Computed values

Ta<sub>3</sub>N<sub>5</sub> [Cmcm], Co<sub>Ta</sub> center, Wyckoff 4c, CN = 6 (N), d<sub>avg</sub> = 2.08 Å / r²SCAN (remark: this charge state isn't settled) / QTAIM charge of the Co atom with the defect in the -2 charge state 1.36 e